First-principles data

## gas-phase dissociative ionization e⁻ + Ni(CO)2(NMe3) → Ni(CO)(NMe3)⁺ + CO + 2 e⁻
ωB97M-V//ωB97X-D3(BJ) results
remark: not checked against measurements; far from the other functionals; the double hybrid and the other functionals disagree
thermochemical threshold energy at 0 K: 6.97 eV

## gas-phase dissociative electron attachment e⁻ + SiCpCl3 → SiCpCl2⁻ + Cl
ωB97M-V//ωB97X-D3(BJ) results
remark: not checked against measurements
thermochemical threshold energy at 0 K: 2.10 eV

## the gas-phase dissociative ionization e⁻ + InMeCl → InMe⁺ + Cl + 2 e⁻
r2SCAN-D4//ωB97X-D3(BJ) results
remark: not checked against measurements
thermochemical threshold energy at 0 K: 10.24 eV

## H-atom loss on electron ionization of gaseous BH2(OH2) (products: BH(OH2)⁺ + H + 2 e⁻)
CCSD(T)//ωB97X-D3(BJ) results
remark: not checked against measurements; the neutral has a lower form
thermochemical threshold energy at 0 K: 10.40 eV

## gas-phase dissociative electron attachment e⁻ + GeH2Ph → GeHPh⁻ + H
CCSD(T)//ωB97X-D3(BJ) results
remark: not checked against measurements
thermochemical threshold energy at 0 K: 1.16 eV

## gas-phase dissociative ionization e⁻ + Ga(OMe)3 → Ga(OMe)2 + OCH3⁺ (rearranged) + 2 e⁻
r2SCAN-D4//ωB97X-D3(BJ) results
remark: not checked against measurements
thermochemical threshold energy at 0 K: 10.84 eV

## the gas-phase ion-pair formation e⁻ + Si(NMe2)3(OH) → Si(NMe2)3⁺ + OH⁻ + e⁻
r2SCAN-D4//ωB97X-D3(BJ) results
remark: not checked against measurements
thermochemical threshold energy at 0 K: 8.84 eV

## gas-phase dissociative electron attachment e⁻ + Mo(dmae)2 → Mo(dmae) + dmae⁻, dmae: 2-dimethylaminoethoxo
B2GP-PLYP-D3(BJ)//ωB97X-D3(BJ) results
remark: not checked against measurements; a ground state's spin is unsure
thermochemical threshold energy at 0 K: 3.58 eV

## the gas-phase dissociative ionization e⁻ + MeCN → CH2CN + H⁺ + 2 e⁻, parent molecule: acetonitrile
B2GP-PLYP-D3(BJ)//ωB97X-D3(BJ) results
remark: this method's mean absolute error is over its lab check's limit
thermochemical threshold energy at 0 K: 17.62 eV

## gas-phase dissociative ionization e⁻ + IrCp(NH3) → Ir(NH3) + Cp⁺ + 2 e⁻
ωB97M-V//ωB97X-D3(BJ) results
remark: not checked against measurements
thermochemical threshold energy at 0 K: 11.81 eV

## the gas-phase dissociative ionization e⁻ + Ca(allyl) → Ca⁺ + allyl + 2 e⁻
CCSD(T)//ωB97X-D3(BJ) results
remark: not checked against measurements
thermochemical threshold energy at 0 K: 7.65 eV

## gas-phase dissociative electron attachment e⁻ + TaCl4(SMe) → TaCl3(SMe)⁻ + Cl
ωB97M-V//ωB97X-D3(BJ) results
remark: not checked against measurements
thermochemical threshold energy at 0 K: 1.92 eV